SrMg2Bi2 (P-3m1), +2.4% uniaxial strain along [11-20]; PET-OMAD-S+D3(BJ) (machine-learned potential); strain energy per atom: 2.804 meV atom⁻¹; stress along the uniaxial loading direction (positive for tension): 1.294 GPa